{"formula": "B32 lithium aluminide", "case": "(110) slab, film thickness 6.7 Å", "xc": "PET-MAD-S 1.6 (machine-learned potential)", "surface energy [J/m²]": 0.81}
{"formula": "rhombohedral InAlPSb", "sg": "R3m", "case": "(11-20) slab, film thickness 4.3 Å", "xc": "PBE+D3(BJ)", "remark": "doubtful: it includes the strain energy of another functional's geometry", "surface energy [J/m²]": 0.63}
{"formula": "orthorhombic Fe4Ni", "sg": "Fmmm", "case": "(010) slab, film thickness 8.0 Å", "xc": "EAM (force field)", "surface energy [J/m²]": 1.61}
{"formula": "rhombohedral AlGaO3", "sg": "R-3", "case": "(0001) slab, film thickness 8.8 Å", "xc": "PBEsol", "surface energy [J/m²]": 1.12}
{"formula": "orthorhombic TiSi (titanium monosilicide)", "sg": "Cmmm", "case": "(010) slab, film thickness 10.3 Å", "xc": "PW91", "remark": "doubtful: it includes the strain energy of another functional's geometry", "surface energy [J/m²]": 1.09}
{"formula": "InSe", "sg": "Pnnm", "case": "(010) surface, 11.1 Å film", "xc": "LDA", "remark": "doubtful: it includes the strain energy of another functional's geometry", "surface energy [J/m²]": 0.69}
{"formula": "orthorhombic Sr3As4", "sg": "Fdd2", "case": "(010) slab, film thickness 8.9 Å", "xc": "rev-vdW-DF2", "remark": "doubtful: it includes the strain energy of another functional's geometry", "surface energy [J/m²]": 0.65}
{"formula": "monoclinic ordered CGe0.5Si2.5", "sg": "Cm", "case": "(010) slab, film thickness 3.5 Å", "xc": "PET-OMat-S (machine-learned potential)", "surface energy [J/m²]": 1.02}
{"formula": "B1 magnesium selenide", "case": "(110) slab, film thickness 9.7 Å", "xc": "vdW-DF", "surface energy [J/m²]": 0.82}
{"formula": "trigonal ordered W0.5Mo0.5N", "sg": "P3m1", "case": "(11-20) slab, film thickness 8.7 Å", "xc": "PET-MAD-S 1.6 (machine-learned potential)", "surface energy [J/m²]": 1.34}
{"formula": "orthorhombic Ta2WCN2", "sg": "Amm2", "case": "(010) slab, film thickness 4.4 Å", "xc": "PBEsol", "surface energy [J/m²]": 3.60}
{"formula": "tetragonal ScGaAl2P4", "sg": "P4/mmm", "case": "(110) slab, film thickness 10.3 Å", "xc": "SevenNet-0 (machine-learned potential)", "surface energy [J/m²]": 0.45}
{"formula": "tetragonal ordered InP0.5As0.5", "sg": "I-42d", "case": "(110) slab, film thickness 8.4 Å", "xc": "PBE", "remark": "doubtful: it includes the strain energy of another functional's geometry", "surface energy [J/m²]": 0.49}
{"formula": "orthorhombic ordered NiSi0.5Ge0.5", "sg": "Pmc2_1", "case": "(010) slab, film thickness 11.3 Å", "xc": "MACE-MPA-0 (machine-learned potential)", "surface energy [J/m²]": 1.86}
{"formula": "PtSn4", "sg": "Ccce", "case": "(001) surface, 9.6 Å film", "xc": "SevenNet-0 (machine-learned potential)", "surface energy [J/m²]": 0.34}
{"formula": "tetragonal CuSnAs2", "sg": "I-42d", "case": "(110) slab, film thickness 8.2 Å", "xc": "PBE", "surface energy [J/m²]": 0.56}
{"formula": "Ti3Nb3Bi2", "sg": "R32", "case": "(10-10) surface, 6.5 Å film", "xc": "SevenNet-0 (machine-learned potential)", "surface energy [J/m²]": 1.39}
{"formula": "AgCuCl2", "sg": "P3m1", "case": "(11-20) surface, 7.9 Å film", "xc": "PET-MAD-S 1.6 (machine-learned potential)", "surface energy [J/m²]": 0.06}
{"formula": "monoclinic Ni2Cu3Al5", "sg": "Cm", "case": "(010) slab, film thickness 8.0 Å", "xc": "PW91", "remark": "doubtful: it includes the strain energy of another functional's geometry", "surface energy [J/m²]": 1.60}
{"formula": "Zr3Ga2", "sg": "P4/mbm", "case": "(100) surface, 3.6 Å film", "xc": "LDA", "remark": "doubtful: it includes the strain energy of another functional's geometry", "surface energy [J/m²]": 2.32}
{"formula": "orthorhombic Sc2TaNbO8", "sg": "Immm", "case": "(001) slab, film thickness 6.8 Å", "xc": "RPBE", "remark": "doubtful: it includes the strain energy of another functional's geometry", "surface energy [J/m²]": 0.09}
{"formula": "tetragonal WGe2 (tungsten digermanide)", "sg": "I4/mmm", "case": "(001) slab, film thickness 16.4 Å", "xc": "r2SCAN+rVV10", "remark": "doubtful: it includes the strain energy of another functional's geometry", "surface energy [J/m²]": 1.95}
{"formula": "cubic NaAsF6 (sodium hexafluoroarsenate)", "sg": "Fm-3m", "case": "(001) slab, film thickness 4.0 Å", "xc": "LDA", "remark": "doubtful: it includes the strain energy of another functional's geometry", "surface energy [J/m²]": 0.14}
{"formula": "orthorhombic ThFe2CSi", "sg": "Cmcm", "case": "(100) slab, film thickness 3.9 Å", "xc": "PBEsol", "surface energy [J/m²]": 2.34}